Computed values

PBEsol on HSE06 geometries gives Nb on Mg's site in MgO (Fm-3m) (charge +1, spin 1, about D4h symmetry, nucleus: Nb with 6 O at 2.11 to 2.18 Å, part of the defect and with the most spin) (remark: transition-metal guests' couplings missed their lab check; the orbital term is left out, and may be large) an axial part (A∥ − A_iso)/2 of the niobium-93 hyperfine tensor of 47.4 MHz.
PBEsol on HSE06 geometries predicts that Nb on the Zr site next to H at an interstitial site in m-ZrO2 (charge +1, spin 1/2, about C1 symmetry, nucleus: Nb with 7 O at 2.05 to 2.21 Å and 1 H at 2.34 Å, part of the defect and with the most spin) (remark: transition-metal guests' couplings missed their lab check; the orbital term is left out, and may be large) has an axial part (A∥ − A_iso)/2 of the niobium-93 hyperfine tensor of -88.4 MHz.
DD-PBE0 on HSE06 geometries gives Nb on the Hf site next to an O vacancy in monoclinic HfO2 (charge +2, spin 1/2, on the O site with 3 Hf at a mean 2.08 Å, about C1 symmetry, nucleus: Nb with 6 O at 1.92 to 2.24 Å, part of the defect and with the most spin) (remark: transition-metal guests' couplings missed their lab check; the orbital term is left out, and may be large) an axial part (A∥ − A_iso)/2 of the niobium-93 hyperfine tensor of 58.1 MHz.